We ran r2SCAN on the N_O defect near the Al₂O₃-on-Al₀.₂₅Ga₀.₇₅N(0001) interface (a-Al₂O₃/Al₀.₂₅Ga₀.₇₅N(0001) (Ga face) interface 1, site in the a-Al₂O₃ 1.0 Å from the interface, 2 Al + 1 Ga neighbours) (remark: one site in one model; the same calculation in HSE06 missed its lab check) and found that its thermodynamic charge transition level ε(0/-1) referenced to the Al₀.₂₅Ga₀.₇₅N valence band maximum is 1.87 eV.
We ran HSE06 on an N vacancy near the interface of Si₃N₄ on the polar faces of Al₀.₂₅Ga₀.₇₅N (1.2 Å into a-Si₃N₄ from interface 1, where Si₃N₄ meets the metal-polar (0001) face of Al₀.₂₅Ga₀.₇₅N) (remark: one site in one model; a metastable level; the glass itself may hold the carrier; this method missed its lab check) and found that its thermodynamic charge transition level ε(+2/+1) referenced to the Al₀.₂₅Ga₀.₇₅N valence band maximum is 0.72 eV.
We ran HISS on an O vacancy near the interface of SiO₂ on the polar faces of Al₀.₂₅Ga₀.₇₅N (2.6 Å into a-SiO₂ from interface 1, where SiO₂ meets the metal-polar (0001) face of Al₀.₂₅Ga₀.₇₅N, site with 2 bonds to Si) (remark: one site in one model; the same calculation in HSE06 missed its lab check) and found that its thermodynamic charge transition level ε(+2/0) referenced to the Al₀.₂₅Ga₀.₇₅N valence band maximum is 1.76 eV.